Cu2SO4 (Fddd, No. 70) was studied in r2SCAN, where its volume equals 12.6 Å³/atom. Within HSE06, Mo2SiSe6 (P2, No. 3) is found to have a calculated least direct gap of 1.88 eV. Within HSE06, CdZn2P2 (P-3m1, No. 164) is found to have a calculated band gap of 0.10 eV. Within r2SCAN+rVV10, CsMnPO4 (Pna2_1, No. 33) is found to have a magnetic moment of 0.00 μB/atom.